Ge13 Sn1 (Cm), biaxially strained by -1% in the (010) plane; DFT-PBE; longest center-to-vertex distance in the Sn coordination polyhedron: 2.639 Å; lattice strain perpendicular to the (010) planes: 0.540 %